Calculated properties

## amorphous Ga-Zn oxide (Ga:Zn = 1:1), O atom (bonded to 2 Ga and 1 Zn; 3.98 Å from the defect) at interstitial H (charge +1; as a hydroxyl; nearest metals Ga at 2.4 Å, Ga at 2.5 Å, Zn at 2.8 Å, Zn at 2.8 Å and Ga at 3.0 Å)
HSE06 on r²SCAN geometries results
remark: such values missed their lab check; a learned potential made the glass
¹⁷O QCC (C_Q): 5.41 MHz

## hydroxylated monoclinic HfO₂ (001) facet with 7.6 μ-OH groups per nm², surface Hf atom (bonded to 6 O, and to O of the adsorbate; 1.1 Å below the adsorbate-free surface's top heavy atom) beside intact adsorbed EtOH, adsorption density 0.95 nm⁻²
r²SCAN on r²SCAN+rVV10 geometries results
ground-state QTAIM charge of Hf: 2.64 e
Bader charge of Hf with the core hole (hole charge included): 2.80 e

## AlBrCl2 adsorbed on Al-terminated D023-ZrAl3(110)
r²SCAN+rVV10//rev-vdW-DF2 results
remark: the same calculation in rev-vdW-DF2 missed its lab check on binding energies
adsorption free energy in the harmonic approximation at 200 °C and 10 Pa: -1.03 eV
adsorption free energy in the harmonic approximation at 300 °C and 10 Pa: -0.77 eV
adsorption free energy in the harmonic approximation at 400 °C and 10 Pa: -0.51 eV

## gaseous (SiMe2O)3, name: hexamethylcyclotrisiloxane
binary-encounter-Bethe (BEB) theory on G0W0 levels//ωB97X-D3(BJ) results
remark: not checked against measurements
electron-impact total ionization cross section (TICS) at 12 eV: 0.497 Å²
electron-impact total ionization cross section (TICS) at 15 eV: 3.21 Å²
electron-impact total ionization cross section (TICS) at 20 eV: 10.8 Å²
electron-impact total ionization cross section (TICS) at 30 eV: 21.6 Å²
electron-impact total ionization cross section (TICS) at 50 eV: 30.4 Å²
electron-impact total ionization cross section (TICS) at 70 eV: 32.4 Å²